Calculated properties

r2SCAN gives AgBO2 in No. 14 a mean atomic volume of 13.1 Å³ per atom.
r²SCAN+rVV10 gives AlGeSe in No. 166 a mean atomic volume of 24.3 Å³ per atom.